DFT results

| formula | case | method | remark | result |
|---|---|---|---|---|
| the CsCl-type IrAl(110) / 7.9 N atoms per nm² / CsCl-type IrAl(110) junction | listed from the bottom up, close-packed rows parallel | r2SCAN + Landauer transport | this method missed its lab check on sharp joins of pure metals; an idealized interface; a lower structure may exist | RA 7.68 fΩ m²; mean reflection coefficient for electrons 70.3 %; Landauer conductance per unit cross-sectional area 0.09155 ×10¹⁵ S/m² |
| t-ZrO2 (101) slab in vacuum (P42/nmc, 3 cation layers) | hkl relative to a 3.6 Å × 3.6 Å × 5.2 Å cell, unpassivated | r2SCAN+rVV10 | not checked against measurements | average net cation charge from Bader analysis in cation layer 1 from the surface, mean of both surfaces 2.67 e; average net cation charge from Bader analysis in cation layer 2 from the surface, mean of both surfaces 2.70 e |